Calculations on Cu2SiTe3 (space group Cm) with r2SCAN yield an elastic Debye temperature of 246.1 K.
Calculations on Ba2O5Y2 (space group C2/m, no. 12) with r2SCAN yield an elastic Debye temperature of 361.0 K.
With r2SCAN, we obtain for Na2LaSbTe3S (space group Pm) an elastic Debye temperature of 187.3 K.
With PBEsol, we obtain for In3Ga2As3Sb2 (space group Imm2) an elastic Debye temperature of 234.4 K.
With PBEsol, we obtain for C3GaGe3N (space group Pm, no. 6) an elastic Debye temperature of 700.3 K.
Calculations on Si5Sn3Y4 (space group C2, no. 5) with PET-OMAD-S (machine-learned potential) yield an elastic Debye temperature of 211.1 K.
Calculations on YPt2Ge (space group Pnma) with PBEsol yield an elastic Debye temperature of 269.4 K.
Calculations on CoIr3Nb4Pb4 (space group P-43m, no. 215) with r2SCAN yield an elastic Debye temperature of 268.1 K.
Calculations on Ba2CuNi (space group R3m, no. 160) with PBEsol yield an elastic Debye temperature of 125.1 K.
Calculations on HfSi (space group C2/c, no. 15) with r2SCAN yield an elastic Debye temperature of 408.9 K.
With PBEsol, we obtain for Pd3Cu2In (space group Cmmm) an elastic Debye temperature of 306.1 K.
With SevenNet-0 (machine-learned potential), we obtain for Bi2In4S7Se (space group Cm, no. 8) an elastic Debye temperature of 148.2 K.
Calculations on AsGa4InP4 (space group Cm, no. 8) with PET-MAD-S 1.6 (machine-learned potential) yield an elastic Debye temperature of 368.6 K.
Calculations on Ga2InP2Sb (space group Imm2, no. 44) with SevenNet-0 (machine-learned potential) yield an elastic Debye temperature of 232.0 K.
With PET-OMat-S (machine-learned potential), we obtain for FeCo5Ni6 (space group Immm) an elastic Debye temperature of 479.0 K.
With r2SCAN, we obtain for Sc6S5 (space group C2/m) an elastic Debye temperature of 485.8 K.
With PBEsol, we obtain for AcSe2Tl (space group R-3m, no. 166) an elastic Debye temperature of 165.3 K.
Calculations on ZrNbBi (space group Fmmm) with PBEsol yield an elastic Debye temperature of 192.4 K.
With PBEsol, we obtain for CGa3N3Si (space group Pm, no. 6) an elastic Debye temperature of 707.0 K.
With PBEsol, we obtain for Ca2GeO4 (space group Fddd) an elastic Debye temperature of 471.8 K.
With LDA, we obtain for Al2CaZn2 (space group I4/mmm, no. 139) an elastic Debye temperature of 414.5 K.
Calculations on O6SnTiZn2 (space group R3, no. 146) with rigid-ion Morse (force field) yield an elastic Debye temperature of 610.5 K.
Calculations on V2MoB4 (space group Immm) with PBEsol yield an elastic Debye temperature of 952.4 K.
With r2SCAN, we obtain for C5Si2Sn (space group I-4, no. 82) an elastic Debye temperature of 939.5 K.